DFT results

An In atom (in CH3In; bonded to C, and to 3 Pt of the surface) of reacted InMe3 (split into CH3In (on Pt) and 2 × CH3 (on Pt)) on clean Pt(111) (coverage = 0.94/nm2) was studied in PBEsol ΔSCF on r2SCAN+rVV10 geometries (remark: its lab check passed, but had no case like this; its calibration, in a metal, may not carry over; other products may be lower), where its core-level In 3d5/2 binding energy (from the Fermi level, calibrated to one measured line) equals 443.88 eV.

Within r2SCAN ΔSCF on r2SCAN+rVV10 geometries, an In atom (in C2H6In; bonded to 2 C, and to O of the surface) of reacted InMe3 (split into C2H7InO (with OH from the slab, with no bond to the surface) and CH3 (on Si)) on Si(111), with one OH on each top Si atom (coverage 0.87 per nm²) (remark: its lab check passed, but had no case like this; an idealized termination; its calibration, in a metal, may not carry over; other products may be lower; less sure, as electrons probably drifted into a level that the hole pulls down) is found to have a core-level In 3d5/2 binding energy (from the vacuum level of the adsorbate-free surface, calibrated to one measured line) of 450.20 eV.

Within r2SCAN ΔSCF on r2SCAN+rVV10 geometries, a surface In atom (bonded to 5 O; 1.3 Å below the adsorbate-free surface's top heavy atom) beside the adsorbed product of the step O-H* + ZrCp(NMe2)3 → O-Zr(C5H5)(NMe2)2* + HNMe2 on surface-hydroxylated bixbyite-structured In$_{2}$O$_{3}$(111) bearing 3.4 bridge-bonded OH per nm² (coverage = 0.56/nm2) (remark: its lab check passed, but had no case like this; its calibration, in a metal, may not carry over; the product may have lower forms) is found to have a core-level In 3d5/2 binding energy (from the vacuum level of the adsorbate-free surface, calibrated to one measured line) of 448.44 eV.